formula, symmetry, system, theory, remark, result
L12 NbRh₃, -, "(111) facet, film thickness 6.7 Å", r2SCAN+SOC, -, γ_surf 2.6 J/m^2
VAu₈, I4/mmm, "(001) facet, film thickness 4.0 Å", DFT-r2SCAN, not the ground state, electron work function 5.1 eV
Ta₂W₃Mo₄, P3̄m1, -, DFT-HSE06, -, computed bandgap energy 0.0 eV
ThIrSi₃, I4mm, "substitutional Ga impurity at the Si site (GaSi) (5-fold site), -2% biaxial strain in the (001) plane (indexed on the ordered cell), 16.7% Ga doping", DFT-r2SCAN, -, DOS near EF (about ±0.4 eV) 0.356 states/eV per atom
Li₅ReN₄, Pmmn, "substitutional Mo impurity at the Re site (MoRe), substitution level 1/4", DFT-r2SCAN, -, strong-absorption onset (α = 10 μm⁻¹) 3.647 eV; reflectance R at λ = 589 nm 16.92 %; n(589 nm) 2.397; extinction coefficient at 589 nm 0.045; n(193 nm) 2.024; extinction coefficient at 193 nm 1.145
Mg₂YSnN, P4/mmm, "neutral Mg-on-Sn antisite (MgSn), 30 atoms per supercell", DFT-HSE06, -, DOS near EF (about ±0.4 eV) 0.138 states/eV per atom
HgZn3S4, Pm, "neutral S-on-Hg antisite (site 2 of 2), 32-atom cell", PBEsol+D3(BJ), -, computed largest eigenvalue gap in the neighborhood of the Fermi level 0.453 eV; computed energy of the lowest unoccupied state relative to the highest occupied state 0.453 eV
CdIn₂Se₄, Fmm2, "substitutional Sc impurity at the In site (ScIn) (site 2 of 2), substitution level 1/8", r2SCAN+rVV10, -, energy of substitution -2.2 eV
Au5In5Sn2Bi3, R3m, "Pt substituting for Au (next to 3 Bi, 2 In and 3 Sn), 6.67% Pt", DFT-PBEsol, -, DOS near EF (about ±0.4 eV) 0.415 states/eV per atom
Hf₂TiNi, P4/mmm, "(110) facet, film thickness 11.0 Å", DFT-r2SCAN, -, electron work function 3.8 eV
RhPt₂Al₃, P4/mmm, "(110) facet, film thickness 10.3 Å", DFT-r2SCAN, -, γ_surf 1.4 J/m^2
AgCuCdGeSe₄, I4̄, "substitutional Au impurity at the Cd site (AuCd), substitution level 1/4", DFT-HSE06, -, computed largest eigenvalue gap in the neighborhood of the Fermi level 0.703 eV; computed energy of the lowest unoccupied state relative to the highest occupied state 0.000 eV
TaNb₂C₂, R3̄m, "(112̄0) facet, film thickness 7.8 Å", DFT-r2SCAN, -, DOS near EF (about ±0.2 eV) 0.603 states/eV per atom
YBiO₃, C2/c, "substitutional Sn impurity at the Bi site (SnBi), substitution level 1/8", DFT-HSE06, -, computed energy of the lowest unoccupied state relative to the highest occupied state 1.611 eV; total magnetization of the cell 1 μ_B; maximum local spin moment 0.139 μ_B
InAl₄PAs₄, R3m, "substitutional Se impurity at the As site (SeAs) (site 3 of 4), substitution level 1/16", r2SCAN+rVV10, -, energy of substitution 0.5 eV
Ti4Cr2C3N3, P3m1, "neutral Ti-on-Cr antisite (next to 3 C and 3 N), 48-atom cell, from the pure elements", DFT-r2SCAN, -, E_f -2.2 eV
Ta₂Pd, Fmmm, -, DFT-PBEsol, -, K0 219 GPa
Mg₅Pt₆Al, Immm, "(001) facet, film thickness 18.7 Å", r2SCAN+SOC, -, DOS near EF (about ±0.2 eV) 0.330 states/eV per atom
Ti2NbCo3, Imma, "(001) surface, 17.6 Å film", PET-OMat-S (machine-learned potential), -, γ_surf 2.1 J/m^2
La2IrIn8, Cmmm, "Hf substituting for La, 1 in 6", optB88-vdW, doubtful: it includes the strain energy of another functional's geometry, energy of substitution 2.1 eV
InAl₅N₅P, P3m1, "neutral P-on-Al antisite (PAl) (site 5 of 5), vs. pure elements, 48 atoms/cell", MACE-MPA-0 (machine-learned potential), -, E_f 4.2 eV
MgSnAt4, C2/m, "sheet, 1 layer", HSE06+D3, -, ionization energy 5.6 eV
Sc₂HfGa₅, I4mm, "neutral Ga-on-Hf antisite (GaHf), vs. pure elements, 64 atoms/cell", DFT-r2SCAN, -, E_f 1.2 eV
Pd₆AuZn₂, -, "(010) surface slab, film thickness ca. 11 Å, Miller indices {001} in the underlying tetragonal lattice, Ni substitution at the outermost Pd positions", HISS, doubtful, electron work function 4.1 eV